When a Ge-on-Ta substitution in tantalum disilicide in P3$_1$12, trigonal (on 1 of 9 sublattice sites) is calculated with TASK (remark: doubtful: the average over energy may be far from the value at the Fermi level itself, and can even change the other way), the density of states within about 0.4 eV of the Fermi level is 0.253 states/eV per atom.